DFT results

- La5GeSi2 (space group Fmmm), neutral Si-on-Ge antisite, 32-atom cell, from the pure elements: DFT-PBEsol ΔE_f 0.30 eV
- AgCuGa (space group No. 187), neutral Ag-on-Cu antisite defect (Ag_{Cu}), 36-atom cell: HSE12s (remark: doubtful) DOS within ~0.4 eV of E_F 0.249 states/eV per atom